subsurface interstitial O under the Ni/Si-terminated NiSi(111) surface, axes b < a < c, the most weakly bound atom of an adsorbed layer of 5.2 O atoms/nm² (4 per cell), with the others left on the surface, most stable site 2.15 to 4.3 Å deep by RPBE on rescaled rev-vdW-DF2 geometries (remark: the same calculation in rev-vdW-DF2 missed its lab check on pure metals; the layer reconstructs the surface, and other reconstructions may be lower) -> ΔE relative to on-surface O 2.64 eV
O absorbed interstitially just under the Al-terminated Al3Ti(110) surface, O adlayer at 10.0 at./nm² (7 at./cell), most weakly held atom buried at its energetically preferred site 2.15–5 Å down, rest of the layer still on the surface by r2SCAN+rVV10 on rescaled rev-vdW-DF2 geometries (remark: the same calculation in rev-vdW-DF2 missed its lab check on pure metals; the layer reconstructs the surface, and other reconstructions may be lower; reference state: metastable, as a structure with one of the layer's atoms under the surface lies lower) -> ΔE relative to on-surface O 1.56 eV
subsurface interstitial O under the Rh(111) surface, the most weakly bound atom of an adsorbed layer of 5.3 O atoms/nm² (3 per cell), with the others left on the surface, most stable site up to 2.15 Å deep by r2SCAN+rVV10 on rescaled rev-vdW-DF2 geometries (remark: the same calculation in rev-vdW-DF2 missed its lab check on pure metals; the slab may have a lower magnetic state) -> ΔE relative to on-surface O 2.16 eV